compound, space group, case, method, remark, result
rhombohedral chromium trichloride, "R-3, No. 148", "freestanding sheet, 2 layers thick", r2SCAN+rVV10, -, ⟨d_NN⟩ 2.344 Å; thickness d from the bottommost to the topmost atom 8.440 Å; average interlayer spacing 5.768 Å
CdCl2-type NiI2, R-3m, "sheet, 3 layers", PBE+D3(BJ), not the ground state, ⟨d_NN⟩ 2.713 Å; thickness d from the bottommost to the topmost atom 15.97 Å; average interlayer spacing 6.472 Å
L11 PtCu, "R-3m, No. 166", "(11-20) facet, 4.1 Å thin film", DFT-PBE, -, ⟨d_NN⟩ 2.593 Å; film thickness (nucleus to nucleus) 2.630 Å; shortest interatomic contact 2.517 Å
SbGaSe2Te, C2/m, "sheet, 2 layers", PBE+D3(BJ), -, ⟨d_NN⟩ 2.596 Å; thickness d from the bottommost to the topmost atom 18.23 Å; average interlayer spacing 10.55 Å
Ce2O2Te, I4/mmm, "(101) surface, 3.9 Å film", DFT-PBE, -, ⟨d_NN⟩ 2.397 Å; film thickness (nucleus to nucleus) 2.038 Å; shortest interatomic contact 2.210 Å
TiSi (titanium monosilicide), -, "(001)-oriented slab, ≈10 Å thick, Si → V substitution at the outermost Si sites", DFT-PBEsol, -, ⟨d_NN⟩ 2.474 Å; thickness d from the bottommost to the topmost atom 9.327 Å; substituent–host NN distance in the slab 2.420 Å
CoFe, "Cmmm, No. 65", "(0 1 0) facet, 8.0 Å thin film", DFT-PBEsol, -, ⟨d_NN⟩ 2.387 Å; film thickness (nucleus to nucleus) 6.127 Å; shortest interatomic contact 2.351 Å
PtSeTe, "P3m1, No. 156", "(11-20) facet, 5.9 Å thin film", DFT-PBE, -, ⟨d_NN⟩ 2.538 Å; film thickness (nucleus to nucleus) 3.697 Å; shortest interatomic contact 2.451 Å
In3PAsSb, "Imm2, No. 44", "(0 1 0) facet, 4.4 Å thin film", DFT-PBEsol, -, ⟨d_NN⟩ 2.584 Å; film thickness (nucleus to nucleus) 4.039 Å; shortest interatomic contact 2.476 Å
Heusler MnNi2Ge, "Fm-3m, No. 225", "(1 1 0) facet, 6.1 Å thin film", DFT-PBEsol, -, ⟨d_NN⟩ 2.423 Å; film thickness (nucleus to nucleus) 4.285 Å; shortest interatomic contact 2.365 Å
PdNiGe2, Pmn21, "(100) surface, 3.5 Å film", DFT-PBEsol, -, ⟨d_NN⟩ 2.442 Å; film thickness (nucleus to nucleus) 2.694 Å; shortest interatomic contact 2.442 Å
Ni2GeSi, "P21, No. 4", "(1 0 0) facet, 4.7 Å thin film", DFT-PBE, -, ⟨d_NN⟩ 2.356 Å; film thickness (nucleus to nucleus) 3.273 Å; shortest interatomic contact 2.289 Å